DFT results

The (110) surface plane of MnPtAs [F-43m] (film 10.5 angstroms in thickness) was studied in PBE, where its net spin moment equals 1.33 μB/atom.
Within PBEsol, the (11-20) surface plane of ordered Sn0.25Si0.75C [P3m1] (film 4.8 angstroms in thickness) is found to have a work function φ of 5.03 eV.
ordered Ge1.5Sn0.5SiN4 [C2] was studied in r2SCAN, where its mean high-frequency relative permittivity equals 5.203.
GeSc2Se2Te2 [Imm2] was studied in LDA (remark: doubtful: it includes the strain energy of another functional's geometry), where its enthalpy of formation equals -0.99 eV atom⁻¹.
AlBN2 [R3m] was studied in rSCAN (remark: doubtful: it includes the strain energy of another functional's geometry), where its enthalpy of formation equals -1.09 eV atom⁻¹.
Within PBE+D3(BJ), a sheet of NbS2Cl2 [C2/m] (1 layer thick) is found to have an enthalpy of formation of -1.12 eV atom⁻¹.
Within LDA, the (001) surface plane of B20 manganese monogermanide (film 4.8 angstroms in thickness) is found to have an electronic DOS in a window of about ±0.2 eV centered on the Fermi energy of 0.974 states/eV per atom, an electron spin polarization in an energy window around EF of -6.30 % and a maximum atom-resolved spin moment of 2.494 μ_B.
The (100) surface plane of VW3Ge2Si6 [C2/m] (film 11.8 angstroms in thickness) was studied in r2SCAN, where its electronic DOS in a window of about ±0.2 eV centered on the Fermi energy equals 0.489 states/eV per atom.